{"compound": "Co3PdF12", "space_group": "C2/c", "method": "r2SCAN+U", "magnetic moment [μB per atom]": 0.00}